h-ZrRuP; GGA-PBEsol (remark: doubtful: the average over energy may be far from the value at the Fermi level itself, and can even change the other way); density of electronic states g(E) within roughly 0.2 eV on either side of the Fermi level: 0.638 states/eV per atom
Ti3WPt2 in P4/mmm; GGA-PBEsol; density of electronic states g(E) within roughly 0.2 eV on either side of the Fermi level: 0.938 states/eV per atom; G$_{VRH}$: 60.66 GPa; aggregate Young's modulus Y (VRH): 165.8 GPa; stiffness matrix element C11: 270.6 GPa; stiffness matrix element C12: 201.5 GPa; stiffness matrix element C13: 148.1 GPa